CaF2-type CoSi₂(331) surface, nonmagnetic calculation
functional: PBEsol
γ_surf: 1.9 J m⁻²

Fe2MnAl (I4/mmm), (110) surface
functional: r²SCAN
γ_surf: 2.1 J m⁻²

HgGaF₅(110) surface (C2/c, no. 15)
functional: r2SCAN+rVV10
remark: perhaps lowered by a distortion
γ_surf: 0.5 J m⁻²

SbTe3 (Cmcm), (010) surface
functional: r2SCAN+D4
remark: perhaps lowered by a distortion
γ_surf: 0.2 J m⁻²

Zr₃O₃N₂(010) surface (P-1, no. 2)
functional: r²SCAN
γ_surf: 1.3 J m⁻²

Bi₂InTaO₇(112) surface (Imma, no. 74)
functional: r²SCAN
remark: perhaps lowered by a distortion
γ_surf: 0.8 J m⁻²

Ti₅Ru₈Ge₃(211) surface (Pm-3m, no. 221)
functional: r²SCAN
remark: may be polar
γ_surf: 2.8 J m⁻²

Hf₃Ti₃C₂N₃(10-1) surface (Cm, no. 8)
functional: r²SCAN
γ_surf: 1.8 J m⁻²

FeGa(110) surface (P4/mmm, no. 123)
functional: r²SCAN
γ_surf: 1.4 J m⁻²

TiNbAl₂(112) surface (I4/mmm, no. 139)
functional: PBEsol
γ_surf: 2.0 J m⁻²

SrZn₁₂(100) surface (Ima2, no. 46)
functional: r²SCAN
γ_surf: 1.0 J m⁻²

Mg₂PCl(111) surface (I-42d, no. 122)
functional: r²SCAN
γ_surf: 0.5 J m⁻²

Te(0001) surface (R-3m, no. 166)
functional: r2SCAN+D4
remark: perhaps lowered by a distortion
γ_surf: 0.4 J m⁻²

YSc₂₂MoSe₂₄S₂₄(011) surface (P1, no. 1)
functional: r²SCAN
γ_surf: 0.2 J m⁻²

Si₂BP(110) surface (I-42d, no. 122)
functional: r²SCAN
γ_surf: 1.9 J m⁻²

Bi₈In₃RuTa₃WO₂₈(01-1) surface (P1, no. 1)
functional: r²SCAN
γ_surf: 0.8 J m⁻²

PtTl (P6/mmm), (0001) surface
functional: r²SCAN
γ_surf: 0.6 J m⁻²

W2Pt2C (P-3m1), (01-13) surface
functional: r²SCAN
γ_surf: 1.6 J m⁻²

Cu₃AuO₄(10-10) surface (P-6m2, no. 187)
functional: r²SCAN
γ_surf: 0.7 J m⁻²

Ag₅Al(0001) surface (P-62m, no. 189)
functional: r²SCAN
γ_surf: 1.0 J m⁻²

LiTaAl₂(100) surface (P4/mmm, no. 123)
functional: r²SCAN
γ_surf: 1.7 J m⁻²

Zr₄MoGe₃(110) surface (I4/mcm, no. 140)
functional: LDA
γ_surf: 2.1 J m⁻²

Ti₄Fe₃Co(10-10) surface (R-3m, no. 166)
functional: r²SCAN
γ_surf: 2.6 J m⁻²

Y2AcSeS3 (Cmcm), (023) surface
functional: r²SCAN
γ_surf: 0.7 J m⁻²

BaSr3Cu12O16 (Immm), (013) surface
functional: r²SCAN
remark: may be polar
γ_surf: 0.9 J m⁻²

Cs₂MgHg₂Te₄(031) surface (Ibam, no. 72)
functional: r²SCAN
remark: perhaps lowered by a distortion
γ_surf: 0.1 J m⁻²

Cu₂S(130) surface (Cmcm, no. 63)
functional: r²SCAN
γ_surf: 0.4 J m⁻²

La₂Zn₂O₂Te₂Se(001) surface (I-4m2, no. 119)
functional: r²SCAN
γ_surf: 0.6 J m⁻²

SrCoGe₂(110) surface (Cmcm, no. 63)
functional: r²SCAN
γ_surf: 0.9 J m⁻²

BeSiN₂(001) surface (P-4m2, no. 115)
functional: r²SCAN
γ_surf: 2.9 J m⁻²

CuP₁₅(001) surface (P2₁/m, no. 11)
functional: r²SCAN
γ_surf: 0.0 J m⁻²

Ti₂GaO(10-10) surface (P6₃/mmc, no. 194)
functional: r²SCAN
γ_surf: 1.4 J m⁻²